DFT results

Compound	Symmetry	Method	Remark	Formation energy per atom [eV atom⁻¹]
WNi₂Pt₂	#12	DFT-HSE06	-	-0.19
Ru₃PtCu₂Al₆	#107	TM	-	-0.62
NaLiS2	P-6m2	DFT-PBEsol	-	-0.81
Ti₄NbCo₅	#123	DFT-r2SCAN	-	-0.37
TiSnSe₄	#17	LAK	doubtful: it includes the strain energy of another functional's geometry	-0.68
NaAuZn₂Sn	#107	DFT-HSE06	-	-0.13
KCdClBr₂	#11	r2SCAN+D3(BJ)-ATM	-	-1.65
ZrGa₇	#225	DFT-HSE06	-	-0.17
LaNbS₄	#13	DFT-PBEsol	-	-1.45
Cu₅Ga	#65	PBEsol+D3(BJ)	doubtful: it includes the strain energy of another functional's geometry	-0.07
InGaB₂N₃Sb	#8	r2SCAN+SOC	doubtful: it includes the strain energy of another functional's geometry	-0.36
YRuGa₅	#123	MS2	-	-0.52